According to r2SCAN+rVV10, InMe3 adsorbed on α-cristobalite SiO2(101) with 4.9 Si-CH3 per nm² (adsorbed without dissociation, 0.61/nm²) has a deformation energy of the surface of 0.04 eV, a deformation energy of the adsorbate of 0.02 eV, an interaction energy of the deformed adsorbate and surface of -0.56 eV and a nonlocal dispersion term of the adsorption energy of -0.34 eV.
At the r2SCAN+rVV10 level, HNMe2 adsorbed on β-Si3N4(0001) with 6.0 OH and 6.0 NH per nm² (adsorbed without dissociation, 0.67/nm²) (remark: the surface is metastable, as it has a lower form) shows a deformation energy of the surface of 0.44 eV, a deformation energy of the adsorbate of 0.01 eV, an interaction energy of the deformed adsorbate and surface of -1.30 eV and a nonlocal dispersion term of the adsorption energy of -0.20 eV.
According to r2SCAN+rVV10, NbCl5 adsorbed on Si(100)-(2×1), with one H on each dimer atom (coverage 0.85 per nm², intact) has a deformation energy of the surface of 0.07 eV, a deformation energy of the adsorbate of 0.16 eV, an interaction energy of the deformed adsorbate and surface of -0.96 eV, a nonlocal dispersion term of the adsorption energy of -0.44 eV, a zero-point energy change on adsorption of 0.01 eV and a highest harmonic wavenumber of the adsorbate of 426 cm-1.
According to r2SCAN+rVV10, TiCl$_4$ adsorbed on aminated monoclinic HfO$_2$(001), with 3.8 bridging NH$_2$ and 3.8 bridging OH per nm² (adsorbed without dissociation, 0.95/nm²) (remark: the surface is metastable, as it has a lower form) has a deformation energy of the surface of 0.87 eV, a deformation energy of the adsorbate of 1.63 eV, an interaction energy of the deformed adsorbate and surface of -4.43 eV, a nonlocal dispersion term of the adsorption energy of -0.59 eV, a zero-point energy change on adsorption of 0.03 eV and a highest harmonic wavenumber of the adsorbate of 637 cm-1.
According to r2SCAN+rVV10, O$_2$ adsorbed on the clean α-Al$_2$O$_3$(0001) surface (adsorbed without dissociation, 0.73/nm²) has a deformation energy of the surface of 0.05 eV, a deformation energy of the adsorbate of 0.00 eV, an interaction energy of the deformed adsorbate and surface of -0.37 eV, a nonlocal dispersion term of the adsorption energy of -0.10 eV, a zero-point energy change on adsorption of 0.03 eV and a highest harmonic wavenumber of the adsorbate of 1577 cm-1.
At the r2SCAN+rVV10 level, HfCp(NMe2)3 adsorbed on bare monoclinic ZrO2(-111) (adsorbed without dissociation, 0.75/nm²) shows a deformation energy of the surface of 1.55 eV, a deformation energy of the adsorbate of 3.54 eV, an interaction energy of the deformed adsorbate and surface of -7.77 eV and a nonlocal dispersion term of the adsorption energy of -1.21 eV.
According to r2SCAN+rVV10, butanal adsorbed on hydroxylated anatase TiO2(001), with 4.7 terminal OH per nm² (adsorbed without dissociation, 0.78/nm²) (remark: the real surface's reconstruction is left out; at best metastable, as a reacted form is lower in r2SCAN+rVV10; a bond of the surface opens) has a deformation energy of the surface of 3.33 eV, a deformation energy of the adsorbate of 1.71 eV, an interaction energy of the deformed adsorbate and surface of -5.89 eV and a nonlocal dispersion term of the adsorption energy of -0.38 eV.
According to r2SCAN+rVV10, Al(NMe2)3 adsorbed on bare NiAl(110) (coverage 1.08 per nm², intact) has a deformation energy of the surface of 0.47 eV, a deformation energy of the adsorbate of 2.41 eV, an interaction energy of the deformed adsorbate and surface of -5.62 eV and a nonlocal dispersion term of the adsorption energy of -0.82 eV.
At the r2SCAN+rVV10 level, MeSH adsorbed on Mo(110), with half a layer of O in threefold hollows (2×1) (adsorbed without dissociation, 0.89/nm²) (remark: at best metastable, as a reacted form is lower in r2SCAN+rVV10) shows a deformation energy of the surface of 0.15 eV, a deformation energy of the adsorbate of 0.01 eV, an interaction energy of the deformed adsorbate and surface of -1.33 eV, a nonlocal dispersion term of the adsorption energy of -0.34 eV, a zero-point energy change on adsorption of 0.06 eV and a highest harmonic wavenumber of the adsorbate of 3159 cm-1.
According to r2SCAN+rVV10, Ru(EtCp)2 adsorbed on Ge(100)-(2×1), with one Cl on each dimer atom (adsorbed without dissociation, 0.78/nm²) (remark: the gap nearly closes, so it's sensitive to the cell and method) has a deformation energy of the surface of 0.01 eV, a deformation energy of the adsorbate of 0.04 eV, an interaction energy of the deformed adsorbate and surface of -0.71 eV and a nonlocal dispersion term of the adsorption energy of -0.49 eV.
At the r2SCAN+rVV10 level, SiMe3(NMe2) adsorbed on TiN(111), with a full layer of NH in the places of the next N (adsorbed without dissociation, 1.08/nm²) (remark: an idealized termination) shows a deformation energy of the surface of 0.02 eV, a deformation energy of the adsorbate of 0.01 eV, an interaction energy of the deformed adsorbate and surface of -0.68 eV and a nonlocal dispersion term of the adsorption energy of -0.47 eV.
At the r2SCAN+rVV10 level, OH adsorbed on the clean NiSi(010) surface, indexed in the Pnma setting with b shortest (adsorbed without dissociation, 0.89/nm²) (remark: the thin slab distorts; the surface is metastable, as it has a lower form) shows a deformation energy of the surface of 0.08 eV, a deformation energy of the adsorbate of 0.00 eV, an interaction energy of the deformed adsorbate and surface of -4.51 eV, a nonlocal dispersion term of the adsorption energy of -0.09 eV, a zero-point energy change on adsorption of 0.13 eV and a highest harmonic wavenumber of the adsorbate of 3783 cm-1.
At the r2SCAN+rVV10 level, HCl on substrate-free monolayer h-BN (adsorbed without dissociation, 0.74/nm²) shows a deformation energy of the surface of 0.01 eV, a deformation energy of the adsorbate of 0.01 eV, an interaction energy of the deformed adsorbate and surface of -0.21 eV, a nonlocal dispersion term of the adsorption energy of -0.08 eV, a zero-point energy change on adsorption of 0.04 eV and a highest harmonic wavenumber of the adsorbate of 2741 cm-1.
At the r2SCAN+rVV10 level, H$_2$O$_2$ adsorbed on a bare TiSi$_2$ (C54) (001) slab (adsorbed without dissociation, 0.64/nm²) (remark: the thin slab distorts; the surface is metastable, as it has a lower form; at best metastable, as a reacted form is lower in r2SCAN+rVV10) shows a deformation energy of the surface of 0.04 eV, a deformation energy of the adsorbate of 0.04 eV, an interaction energy of the deformed adsorbate and surface of -1.26 eV, a nonlocal dispersion term of the adsorption energy of -0.16 eV, a zero-point energy change on adsorption of 0.01 eV and a highest harmonic wavenumber of the adsorbate of 3642 cm-1.
At the r2SCAN+rVV10 level, HCl adsorbed on θ-TaN(0001) terminated by a complete layer of NH at the sites of the next N (adsorbed without dissociation, 1.12/nm²) (remark: an idealized termination; at best metastable, as a reacted form is lower in r2SCAN+rVV10) shows a deformation energy of the surface of 0.06 eV, a deformation energy of the adsorbate of 0.02 eV, an interaction energy of the deformed adsorbate and surface of -0.48 eV, a nonlocal dispersion term of the adsorption energy of -0.14 eV, a zero-point energy change on adsorption of 0.04 eV and a highest harmonic wavenumber of the adsorbate of 2463 cm-1.
At the r2SCAN+rVV10 level, CF on clean Ir(111) (adsorbed without dissociation, 0.98/nm²) shows a deformation energy of the surface of 0.25 eV, a deformation energy of the adsorbate of 0.04 eV, an interaction energy of the deformed adsorbate and surface of -5.77 eV, a nonlocal dispersion term of the adsorption energy of -0.19 eV, a zero-point energy change on adsorption of 0.10 eV and a highest harmonic wavenumber of the adsorbate of 1183 cm-1.
At the r2SCAN+rVV10 level, AcOH/W(110) (clean surface) (adsorbed without dissociation, 0.88/nm²) (remark: at best metastable, as a reacted form is lower in r2SCAN+rVV10) shows a deformation energy of the surface of 0.25 eV, a deformation energy of the adsorbate of 3.96 eV, an interaction energy of the deformed adsorbate and surface of -6.33 eV and a nonlocal dispersion term of the adsorption energy of -0.43 eV.
According to r2SCAN+rVV10, MoO$_2$Cl$_2$/fluorinated w-ZnO(10-10) (11.9 F nm⁻²) (adsorbed without dissociation, 0.75/nm²) (remark: partly dissociated, with a bond stretched by over 18%; the surface is metastable, as it has a lower form; at best metastable, as a reacted form is lower in r2SCAN+rVV10; a bond of the surface opens) has a deformation energy of the surface of 4.76 eV, a deformation energy of the adsorbate of 2.97 eV, an interaction energy of the deformed adsorbate and surface of -9.35 eV, a nonlocal dispersion term of the adsorption energy of -0.65 eV, a zero-point energy change on adsorption of 0.04 eV and a highest harmonic wavenumber of the adsorbate of 934 cm-1.
At the r2SCAN+rVV10 level, HCOOH adsorbed on hydroxylated bixbyite Y2O3(111), with 3.1 bridging OH per nm² (coverage 0.52 per nm², intact) (remark: at best metastable, as a reacted form is lower in r2SCAN+rVV10) shows a deformation energy of the surface of 0.94 eV, a deformation energy of the adsorbate of 2.57 eV, an interaction energy of the deformed adsorbate and surface of -5.05 eV, a nonlocal dispersion term of the adsorption energy of -0.24 eV, a zero-point energy change on adsorption of 0.04 eV and a highest harmonic wavenumber of the adsorbate of 3806 cm-1.
At the r2SCAN+rVV10 level, AlEt3 adsorbed on bare RuAl(110) (adsorbed without dissociation, 1.00/nm²) shows a deformation energy of the surface of 0.32 eV, a deformation energy of the adsorbate of 1.58 eV, an interaction energy of the deformed adsorbate and surface of -4.63 eV and a nonlocal dispersion term of the adsorption energy of -0.76 eV.